First-principles data

Task: estimate the r²SCAN+rVV10 with HSE06 band edges result for Immm Ti3B4(001) on Fd-3m ZnGa2O4(111) (remark: this method failed a lab check: a barrier's change between two metals on one substrate).
Answer: Schottky barrier height for electrons -0.61 eV and Schottky barrier height for holes 5.03 eV